Simulation summary

We ran rev-vdW-DF2 on the reaction CH3NH2* → CH3NH* + H* on Ru(10-11) (remark: this method missed its lab check) and found that its reaction barrier measured from the adsorbed reactant is 0.87 eV and its apparent activation barrier, referenced to the gas-phase reactant is -0.56 eV.
We ran rev-vdW-DF2 on the decomposition of surface-bound Al(CH3)Br2 to surface-bound Al(CH3)Br and bromine adatom on Mo(111) (remark: this method missed its lab check) and found that its reaction barrier measured from the adsorbed reactant is 0.18 eV and its apparent activation barrier, referenced to the gas-phase reactant is -3.54 eV.